| Formula | Space group | Case | Method | Remark | Result |
|---|---|---|---|---|---|
| Sr2MnHfO6 | I4/m | at 600 K | r2SCAN+U | - | lattice component of thermal conductivity (κ_l) 2.3 W m⁻¹ K⁻¹; phonon thermal conductivity of the isotopically pure crystal 2.3 W m⁻¹ K⁻¹; κ_lat (grain size 100 nm) 2.3 W m⁻¹ K⁻¹; phonon thermal diffusivity D_ph 0.74 mm²/s; isochoric volumetric heat capacity 3.16 MJ/(m³ K); heat-capacity-weighted anharmonic linewidth (% of frequency) 6.2 |
| SrGe6N8 | Imm2 | - | r2SCAN | - | centre wavenumber of the strongest Raman band 608 cm^-1; percent area of the most intense Raman band 18; Raman efficiency of the strongest peak 120 ×10⁻⁹ per cm per sr; total Raman efficiency S_tot 700 ×10⁻⁹ per cm per sr; average electronic dielectric constant 5.01 |
| Tl6TeO6 | #148 | - | r2SCAN | - | high-frequency dielectric constant ε_∞ 6.78; ionic dielectric constant 19.8; index of refraction (n) 2.60; refractive index anisotropy (Δn) 0.045; R (below E_g) 0.198; electronic polarizability 39.8 Å³ per formula unit |
| LaOs2Si2 | #139 | - | PBEsol+SOC | - | intraband plasma frequency Ω_p 4.1 eV; Fermi-surface rms of the electron group velocity 0.48 ×10⁶ m/s; logarithmic average phonon frequency ω_log 17 meV; coupling-weighted RMS phonon energy 23 meV; product λ⟨ω²⟩ of electron-phonon coupling strength and mean-square phonon energy 160 meV²; λ-weighted median phonon energy 15 meV |
| Y3BiO7 | Cmcm | - | r2SCAN | - | average volume per atom 13.8 Å³ per atom |
| Ca2Pt3Zn | #166 | - | PBEsol+SOC | - | highest phonon energy ħω_max 31 meV |
| half-Heusler ScPtBi | - | n-type carriers | r2SCAN+SOC | The undoped crystal's own electrons and holes change the coefficient by 10 μV/K or more up to 10¹⁹ per cm³ at 300 K, up to 10²⁰ at 600 K and up to 10²⁰ at 900 K, and the second set's often at heavier doping and lower temperature too. Those values hang on the gap, and on giving electrons and holes the same relaxation time. HSE06 gives these bands no gap | Seebeck coefficient at 900 K and a carrier concentration of 1e+18 cm⁻³ -7 uV/K; Seebeck coefficient at 900 K and a carrier concentration of 1e+19 cm⁻³ -25 uV/K; Seebeck coefficient at 900 K and a carrier concentration of 1e+20 cm⁻³ -136 uV/K; Seebeck coefficient at 900 K and a carrier concentration of 1e+21 cm⁻³ -128 uV/K |
| RbZn4As2P | #123 | - | r2SCAN | - | rms atomic displacement of rubidium per Cartesian direction at 0 K 0.056 Å; rms atomic displacement of zinc per Cartesian direction at 0 K 0.052 Å; rms atomic displacement of arsenic per Cartesian direction at 0 K 0.045 Å; rms atomic displacement of phosphorus per Cartesian direction at 0 K 0.058 Å |
| CuMg2GaS4 | #121 | at 300 K | r2SCAN | - | 50% quantile of the κ_L-weighted phonon frequency distribution 42 cm^-1; 90% quantile of the κ_L-weighted phonon frequency distribution 132 cm^-1 |
| Rb2Ga2P2S9 | #31 | - | r2SCAN+rVV10 | without LO-TO splitting | highest Γ-point phonon frequency 651 cm^-1 |
| Cs3GeF7 | #127 | holes | HSE06+SOC | - | Seebeck coefficient at 900 K and a carrier concentration of 1e+18 cm⁻³ 852 uV/K; Seebeck coefficient at 900 K and a carrier concentration of 1e+19 cm⁻³ 654 uV/K; Seebeck coefficient at 900 K and a carrier concentration of 1e+20 cm⁻³ 455 uV/K; Seebeck coefficient at 900 K and a carrier concentration of 1e+21 cm⁻³ 255 uV/K |
| magnesium fluorotitanate | #148 | holes | HSE06+SOC | The holes are so heavy that they may hop rather than move in bands, which the calculation assumes | Seebeck coefficient at 300 K and a carrier concentration of 1e+18 cm⁻³ 840 uV/K; Seebeck coefficient at 300 K and a carrier concentration of 1e+19 cm⁻³ 642 uV/K; Seebeck coefficient at 300 K and a carrier concentration of 1e+20 cm⁻³ 444 uV/K; Seebeck coefficient at 300 K and a carrier concentration of 1e+21 cm⁻³ 251 uV/K |
| Ba2Ni3O8 | #12 | at 300 K | r2SCAN+U | - | lattice component of thermal conductivity (κ_l) 9.0 W m⁻¹ K⁻¹; phonon thermal conductivity of the isotopically pure crystal 9.2 W m⁻¹ K⁻¹; κ_lat (grain size 100 nm) 5.8 W m⁻¹ K⁻¹; phonon thermal diffusivity D_ph 3.8 mm²/s; isochoric volumetric heat capacity 2.38 MJ/(m³ K); heat-capacity-weighted anharmonic linewidth (% of frequency) 0.93 |
| Ba2YCu5S6 | #12 | n-type carriers | r2SCAN+SOC | The undoped crystal's own electrons and holes change the coefficient by 10 μV/K or more up to 10¹⁸ per cm³ at 900 K, and the second set's often at heavier doping and lower temperature too. Those values hang on the gap, and on giving electrons and holes the same relaxation time. r2SCAN usually makes a gap too narrow. HSE06 gives these bands a gap of 1.83 eV | maximum S²σ/τ at 300 K 6.4 ×10¹⁰ W/(m K² s); maximum S²σ/τ at 600 K 14 ×10¹⁰ W/(m K² s); maximum S²σ/τ at 900 K 26 ×10¹⁰ W/(m K² s) |
| La2CuFeO6 | #148 | - | r2SCAN+U | - | centroid of the phonon DOS 302 cm^-1; Debye temperature from the first moment of the phonon density of states 578 K; largest phonon band gap 0 cm^-1; ZPVE 56.1 meV/atom; specific heat c_v at 298 K 0.414 kJ/(kg K) |
| β-K2SO4-type dibarium silicate | - | - | r2SCAN | - | mean static relative permittivity ε_s 15.9; mean polar phonon frequency 44 meV; mean phonon frequency 43 meV |
| Mn3B4 | #71 | at 600 K | r2SCAN | - | phonon frequency below which 50% of the heat is carried for a grain size of 100 nm 151 cm^-1; phonon frequency below which 90% of the heat is carried for a grain size of 100 nm 247 cm^-1 |
| AgTiMoO6 | P1 | - | r2SCAN | without LO-TO splitting | highest Γ-point phonon frequency 822 cm^-1 |
| cadmium(II) selenide | #186 | at 300 K | r2SCAN+rVV10 | - | 50% quantile of the κ_L-weighted phonon frequency distribution 28 cm^-1; 90% quantile of the κ_L-weighted phonon frequency distribution 71 cm^-1 |
| SrGaSn | #194 | - | PBEsol+SOC | - | intraband plasma frequency Ω_p 2.0 eV; Fermi-surface rms of the electron group velocity 0.49 ×10⁶ m/s; electronic density of states N(E_F) for both spin directions 0.18 per eV per atom; electron-phonon coupling strength 0.19; transport e-ph coupling strength (λ_tr) 0.20; phonon energy at which the cumulative transport electron-phonon coupling reaches half its total 12 meV |
| Cu3Sn | #63 | - | r2SCAN | - | rms atomic displacement of copper per Cartesian direction at 0 K 0.048 Å; rms atomic displacement of tin per Cartesian direction at 0 K 0.037 Å |
| ordered Sr0.5Ca0.5S3 | #5 | n-type carriers | HSE06+SOC | - | maximum S²σ/τ at 300 K 8.5 ×10¹⁰ W/(m K² s); maximum S²σ/τ at 600 K 26 ×10¹⁰ W/(m K² s); maximum S²σ/τ at 900 K 39 ×10¹⁰ W/(m K² s) |
| Ca6RuN5 | #63 | - | r2SCAN and HSE06 | - | frequency of the strongest IR mode 601 cm^-1; integrated intensity of the strongest infrared absorption band 3060 km/mol; sum of IR intensities 12136 km/mol; highest polar LO phonon frequency 789 cm^-1 |
| lithium hexahydroxostannate | #14 | n-type carriers | HSE06+SOC | - | maximum S²σ/τ at 300 K 2.9 ×10¹⁰ W/(m K² s); maximum S²σ/τ at 600 K 8.0 ×10¹⁰ W/(m K² s); maximum S²σ/τ at 900 K 15 ×10¹⁰ W/(m K² s) |